{"formula": "trigonal F6 In1 Sc1 Zn1", "sg": "#149", "xc": "r2SCAN meta-GGA", "energy of formation [eV/atom]": -3.10}
{"formula": "MnIr3Al4", "sg": "Pmmm", "xc": "r2SCAN meta-GGA", "electrons per atom (filled shells, Mn 3d)": 5.8, "band centre from the Fermi level (filled shells, Mn 3d) [eV]": -2.73, "electrons per atom (filled shells, Ir 5d)": 8.2, "band centre from the Fermi level (filled shells, Ir 5d) [eV]": -3.88, "electrons per atom (filled shells, Al 3p)": 2.2, "band centre from the Fermi level (filled shells, Al 3p) [eV]": -5.11}
{"formula": "orthorhombic S1 Sb2 Sr4", "sg": "#64", "xc": "r²SCAN+rVV10 shifted to the HSE06 gap", "refractive index at 589 nm (along a)": 3.87, "refractive index at 589 nm (along b)": 3.47, "refractive index at 589 nm (along c)": 4.19}
{"formula": "monoclinic Au13 Ga5", "sg": "#6", "xc": "r2SCAN meta-GGA", "nearest neighbours (Au–Ga) [Å]": 2.64, "nearest neighbours (Au–Au) [Å]": 2.82}